## YCuPb in P6_3mc
DFT-PBEsol results
density: 9.17 g/cm³
states at Fermi level: 0.15 per eV per atom

## NaBeSb in P6_3/mmc
r²SCAN+rVV10 with independent particles and HSE06's gap results
electronic permittivity by independent particles: 8.66
spread of the onset of absorption between polarisations: 0.00 eV
limiting solar efficiency of a film 500 nm thick: 12.7 %
absorption coefficient at 589 nm: 0.00 per μm

## Rb2O in P-3m1
DFT-r2SCAN results
density-of-states mass of the electrons: 0.38 mₑ
electron mass in the lightest direction: 0.38 mₑ
electron mass in the heaviest direction: 0.41 mₑ
electrons' distance to the next band at their edge: 3.76 eV
density-of-states mass of the holes: 17.33 mₑ
hole mass in the lightest direction: 4.92 mₑ

## RhIr3Al4 in P4/mmm
DFT-PBEsol results
resistivity at 300 K: 4.3 μΩ cm